Simulation summary

## Hf3Rh3SiGe2 in P-6, hexagonal
MACE-MPA-0 (machine-learned potential) results
mean atomic volume: 16.5 Å³ per atom

## ordered Ga0.5Al0.5As in Pmn21, orthorhombic
DFT-LDA results
mean atomic volume: 22.6 Å³ per atom

## Mo3CrN4 in P-6m2, hexagonal
GGA-PBE results
remark: doubtful
density of electronic states g(E) within roughly 0.4 eV on either side of the Fermi level: 0.551 states/eV per atom

## Pt8In2As in P4/mmm, tetragonal, Ag(Pt) center (site 3 of 3), 12.5% Ag
rVV10 results
density of electronic states g(E) within roughly 0.4 eV on either side of the Fermi level: 0.306 states/eV per atom

## PtNiSi in P3m1, trigonal
PET-OMat-S (machine-learned potential) results
VRH shear modulus G: 56.30 GPa
Young's modulus (Voigt–Reuss–Hill average): 151.7 GPa
elastic stiffness constant C11: 286.7 GPa
elastic stiffness constant C12: 157.1 GPa
elastic stiffness constant C13: 130.4 GPa
elastic stiffness constant C33: 164.0 GPa

## GaAl2B2N5 in R3m, Cd substituting for Ga, 1 in 4
GGA-PBEsol results
calculated width of the largest electronic gap close to EF: 2.062 eV
calculated energy separation between the highest filled and lowest empty states: 0.000 eV

## WC (10-10) in P63/mmc, hexagonal, 5.1 Å film
GGA-PBE results
density of electronic states g(E) within roughly 0.2 eV on either side of the Fermi level: 0.745 states/eV per atom

## LaPd3Se4 in Pm-3n, cubic, neutral V(Pd) center, 32-atom cell
GGA-PBE results
average outward displacement of the defect's nearest neighbors: 0.027 Å
maximum displacement of a host atom from its unrelaxed position: 0.098 Å

## NaZnAs in P4/nmm, tetragonal, neutral V(Zn) center, 24-atom cell, from the pure elements
revPBE+D3(BJ) results
remark: doubtful: it includes the strain energy of another functional's geometry
formation energy E_f: 1.50 eV

## ordered Zr0.5Ti0.5 in P-3m1, trigonal
GGA-PBEsol results
cell parameter a: 3.038 Å
unit cell dimension c: 9.793 Å
D_calc: 5.902 g/cm³
average nearest-neighbor distance ⟨dNN⟩: 2.906 Å
smallest interatomic separation: 2.803 Å

## ordered In0.5Al0.5P0.75As0.25 in P1, triclinic, neutral V(As) center, under +0.5% of biaxial strain in the (001) plane (on the ordered crystal's own axes), 32-atom cell
GGA-PBE results
total spin moment per cell: 0.997 Bohr magnetons
maximum site-projected spin moment: 0.152 Bohr magnetons

## La2OS2 in P21/c, monoclinic
PBE+D3(BJ) results
me*: 1.23 m_e

## WC-type NbN, neutral V(Nb) center, 36-atom cell, N-rich
r2SCAN meta-GGA results
formation energy E_f: 1.10 eV

## In2AlP3 (010) in Imm2, orthorhombic, 12.2 Å film
GGA-PBEsol results
valence band maximum below the vacuum level: 5.29 eV

## Cu2ZrWO6 (11-20) in R-3, rhombohedral, 5.2 Å film
GGA-PBEsol results
calculated band gap: 1.69 eV

## Li2H2SeO5 in P21, Hg substituting for Li (site 1 of 2), 12.5% Hg
GGA-PBEsol results
total spin moment per cell: 1 Bohr magnetons

## alpha-La3Al11
PBEsol+SOC results
density of electronic states g(E) within roughly 0.4 eV on either side of the Fermi level: 0.386 states/eV per atom

## ordered In0.5Ga0.5P (11-20) in P3m1, trigonal, 8.0 Å film
PBE+D3 results
remark: doubtful: it includes the strain energy of another functional's geometry
surface energy: 0.71 J/m2

## w-BN (10-10) in P63mc, hexagonal, 6.6 Å film
GGA-PBE results
average nearest-neighbor distance ⟨dNN⟩: 1.423 Å
vertical distance between the film's topmost and bottommost nuclei: 8.100 Å
smallest interatomic separation: 1.423 Å

## HfZr2S6 (11-20) in P-3m1, trigonal, 9.4 Å film
DFT-LDA results
valence band maximum below the vacuum level: 5.24 eV

## ordered W0.5Mo0.5GeSi (110) in C2/m, monoclinic, 6.0 Å film
GGA-PBEsol results
surface energy: 2.15 J/m2

## InAl2N3 in P3m1, trigonal
DFT-LDA results
calculated width of the largest electronic gap close to EF: 0.618 eV
calculated energy separation between the highest filled and lowest empty states: 0.618 eV

## ordered YTa0.5Nb0.5O4 in C2, monoclinic, neutral Nb(i) center, 24-atom cell
PBE0@PBE results
calculated width of the largest electronic gap close to EF: 3.057 eV
calculated energy separation between the highest filled and lowest empty states: 1.878 eV
total spin moment per cell: 1 Bohr magnetons
maximum site-projected spin moment: 0.299 Bohr magnetons

## cubic BaF2 in Fm-3m, cubic, Cs(Ba) center, 12.5% Cs
BLYP results
total spin moment per cell: 1 Bohr magnetons
maximum site-projected spin moment: 0.073 Bohr magnetons

## InSb in Pmmn, orthorhombic
GGA-PBE results
cell parameter a: 4.360 Å
b-axis length: 6.032 Å
unit cell dimension c: 4.387 Å
D_calc: 6.810 g/cm³
average nearest-neighbor distance ⟨dNN⟩: 3.053 Å
smallest interatomic separation: 3.053 Å
observed: InSb (cubic, F-43m): density 5.775 g/cm³ (300 K)

## NbWSe4 in C2/m, monoclinic, sheet, 1 layer
GGA-PBE results
density of electronic states g(E) within roughly 0.2 eV on either side of the Fermi level: 0.583 states/eV per atom

## Y4Bi3Sb in Pm-3m, cubic, neutral Sb(Bi) center, 32-atom cell, from the pure elements
LAK results
remark: doubtful: it includes the strain energy of another functional's geometry
formation energy E_f: -0.69 eV

## ordered Hf0.5Zr0.5S2 in C2/m, monoclinic, sheet, 2 layers
PBE+D3(BJ) results
average nearest-neighbor distance ⟨dNN⟩: 2.541 Å
thickness excluding van der Waals radii: 8.689 Å
average interlayer distance d: 5.768 Å

## FePd3 in Pmmm, orthorhombic
GGA-PBE results
mean atomic volume: 14.7 Å³ per atom

## 4H-Ag in P63/mmc, hexagonal
DFT-LDA results
density of electronic states g(E) within roughly 0.4 eV on either side of the Fermi level: 0.276 states/eV per atom

## Be3ZnSTeSe2 (010) in Cm, monoclinic, 3.8 Å film
r²SCAN+D4 results
valence band maximum below the vacuum level: 5.74 eV

## wurtzite CdS in P63mc, (11-20) surface, 12.4 Å film
HSE06@PBE results
CBM depth below vacuum: 4.15 eV
observed: CdS (P63mc): electron affinity 4.5 eV (approximate value)